Calculations on C14H12Cl2Cu2N6 in No. 15 with r2SCAN+rVV10 shifted to the HSE06 gap yield an index of refraction at 589 nm approximately perpendicular to the bc-plane of 1.66, a refractive index (589 nm, 9° from c) of 2.25 and a refractive index along the b axis at 589 nm of 2.33.